DFT results

hydroxylated (-111) surface of monoclinic HfO₂ with 2.3 terminal and 2.3 bridging OH groups per nm², surface O atom (bonded to Hf, and to Co of the adsorbate; accepting an H bond from O; 0.1 Å below the adsorbate-free surface's top heavy atom) beside the adsorbed product of the step O-H* + CoCp2 → O-Co(C5H5)* + CpH, at a coverage of 0.76/nm² | r2SCAN on r2SCAN+rVV10 geometries (remark: the product may have lower forms; less sure, as electrons probably drifted into a level that the hole pulls down) | Bader atomic charge q(O) in the core-hole final state, hole charge counted: -0.73 e
solid Mg(C2H12B2N)2(dme) (C2H12B2N has SMILES [BH3-][N+]([BH3-])(C)C), molecular crystal in the C2/c structure, primitive cell of 4 formula units | rev-vdW-DF2 (remark: this method missed its lab check on differences between like compounds; this functional's sublimation energies depend on the pseudopotentials) | electronic energy change on sublimation (no vibrational terms): 131.0 kJ/mol | molar enthalpy of sublimation at T = 298 K: 127.7 kJ/mol | negative of the intermolecular contribution to the lattice energy (−U_inter): 137.5 kJ/mol | energy change on relaxing an isolated molecule from its crystal geometry: -6.5 kJ/mol
InGaZnO₄ (amorphous, surface OH: 6.9 nm⁻²), band of the bend of OH bonded to Ga and Si (the lower in wavenumber of 2 such; one mode per cell) at the reacting site after the step O-SiH2(NHtBu)* + H2O → O-SiH2(OH)* + tBuNH2 (earlier: SiH2(NHtBu)2 binds at O-H and loses NHtBu as tBuNH2), lateral cell size 1.2 nm² | rev-vdW-DF2 (remark: such values missed their lab check in r2SCAN+rVV10; one small patch, and a learned potential made the glass; the product may have lower forms; less sure, as it couples to atoms that were held) | harmonic vibrational wavenumber ν̃: 418 cm^-1
a-Ga-Zn-O (cation ratio Ga:Zn = 1:2), Zn atom (bonded to 4 O; 3.67 Å from the defect) at an O vacancy (charge +2; the missing O was bonded to 1 Ga and 3 Zn; nearest metals Zn at 2.1 Å, Ga at 2.3 Å, Zn at 2.5 Å, Zn at 2.7 Å and Zn at 2.9 Å) | HSE06 on r2SCAN geometries (remark: such values missed their lab check; a learned potential made the glass; includes a lasting rearrangement of the glass) | ⁶⁷Zn NQCC (C_Q): 48.5 MHz
first transition state in the aqueous cleavage of the Si-N bond of SiF₃-NHSiH₃ (a cluster model of silicon nitride) by acid hydrolysis with H₃O⁺, no further explicit waters, etchant at 1 mol/L, associative path; at this point: Si-O forms | B3LYP-D4/C-PCM | Si(central)–N(leaving) bond length: 1.774 Å | magnitude of the unstable-mode frequency: 93 cm^-1 | bond-forming Si–O distance: 2.796 Å | angle between the incoming and leaving groups at the reaction center: 68 degrees
an O vacancy with added H near the interface of amorphous Al2O3 on monolayer MoS2, 1.5 Å into the amorphous Al2O3 from interface 1 | TASK (remark: one site in one model; one charge is only metastable; the passivant doesn't stay bonded at the defect; includes a wider rearrangement of the stack; an unsure charge correction; its depth differs with its charge; the same calculation in HSE06 missed its lab check) | (+3/+1) charge transition level above the VBM of monolayer MoS₂: 1.93 eV
single O vacancy near where Al₂O₃ meets the In-terminated (001) face of InAs, 3.2 Å into the amorphous Al2O3 from interface 2, the lower cation-terminated (001) face of InAs against Al2O3, at a site bonded to 3 Al, Fermi level at the VBM of InAs, against O2 molecules | HSE06 (remark: one site in one model; a nearby site is lower; a lower state of another sort isn't counted; not checked against measurements) | ΔE_f, charge state 0: 6.01 eV
α-cristobalite SiO2(101) with 4.9 single silanols per nm², band of the Si-O stretch of OH bonded to Hf and Si (one mode per cell) at the reacting site before the step O-HfCl3* + N2H4 → O-HfCl2(NHNH2)* + HCl (earlier: HfCl4 binds at O-H and loses Cl as HCl), 1.6 nm² cell | rev-vdW-DF2 | mean bond length ⟨r⟩ of the stretching bonds: 1.688 Å
substrate-free Hf₀.₅Zr₀.₅O₂ film with a thickness of 12 cation layers, cut parallel to the (101) plane of the polar Pca21 crystal, polar c axis, alternating Hf/Zr planes, (1×2) surface cell, 1 O²⁻ added to the positive face and as many removed from the negative face per 74 Å² | PBEsol on r2SCAN+rVV10 geometries (remark: not checked against measurements) | ΔE_vac (P+ surface minus P− surface): 0.58 eV
rutile GeO2 in P42/mnm, Al on Ge's site next to N on O's site, charge +1, spin 1/2, about C1 symmetry, nucleus: Ge with 6 O at 1.82 to 2.03 Å, 2.78 Å from the atom with the most spin | HSE06 (remark: this charge is never the stable one; the isotropic part lacks core polarization) | isotropic ⁷³Ge hyperfine constant: -7.33 MHz | ⁷³Ge dipolar hyperfine constant T (A∥ = a_iso + 2T): -0.87 MHz
wurtzite ZnO with scandium substituted on 12.5% of cation sites and a compensating cation-vacancy concentration of 6.25% of cation sites, 0 GPa, one Zn₃₉Sc₆O₄₈ quasirandom supercell, spatially uniform +P to −P switching through P6_3/mmc | r2SCAN+rVV10 | half the switched polarization along c: 68.0 μC cm⁻² | mean anion displacement relative to the cations: 0.998 Å | average effective charge carried by an anion during switching: -2.01 e
carbon substituted on an Si site at the coincidence interface of tetragonal MoSi₂(110) with titanium(0001), one solute per 0.71 nm² of interface, lattice-matched at 4:9 surface cells with a 0.1° twist, mismatch strain of 2.8% and 2.5% taken up by Ti | RPBE (remark: the same calculation in r2SCAN missed its lab check; an idealized interface, with no sites tried inside the Ti; a lower structure may exist; a lower, rearranged form isn't counted; the conductor would break within itself first) | Rice-Wang change in work of separation per solute atom, solute on the Ti fracture surface (negative if embrittling): -1.02 eV
anatase TiO₂ with zinc replacing 1 of the titanium atoms and 1 zinc interstitial in every 8 formula units, lowest-energy configuration found, zero stress, space group P1 | r2SCAN+rVV10 (remark: not checked against measurements) | shortest unit-cell edge: 3.812 Å | median cell edge length: 3.905 Å | length of the longest cell axis: 9.423 Å | V_cell/Z: 35.07 Å3 | largest atomic shift from an ideal position: 0.53 Å
perovskite (BaZrO₃)_8 cell with 1 O missing and Na occupying 2 of the Ba positions, most stable configuration found, relaxed to zero stress, Pmm2, a_pc ≤ b_pc ≤ c_pc | LDA (remark: not checked against measurements; the cell is polar, so this may be a frozen ferroelectric's response; its symmetry isn't settled; includes local shifts around the defects) | formal-charge ionic polarization: 3.8 μC cm⁻²
Al₂O₃ (amorphous, surface OH: 7.2 nm⁻²), band of the O-H stretch of OH bonded to two Al (the higher in wavenumber of 2 such; one mode per cell), lateral cell size 1.1 nm² | rev-vdW-DF2 (remark: not checked against measurements; one small patch, and a learned potential made the glass) | integrated IR absorption intensity per cell, polarised along the surface normal: 27 km/mol
unsaturated bond on Si coordinated by two Si atoms and one O atom close to where the HfO₂/SiO₂ film meets the Si(001) surface (model 2), 0.5 Å into the Si from interface 1, the upper (001) face of Si against SiO2, total charge 0, reaction: Si• + HCl → Si-Cl + H | r2SCAN+rVV10 (remark: one path at one site in one model; not checked against measurements) | E_IS − E(DB⁰) − E(HCl, gas): -0.47 eV | transition-state energy, E_TS, with the bare neutral dangling bond and HCl in the gas phase as the energy zero: 0.06 eV | energy of the final state with respect to the neutral dangling bond plus free HCl: -0.36 eV | ΔE_rxn (separated reactants → separated products): -0.22 eV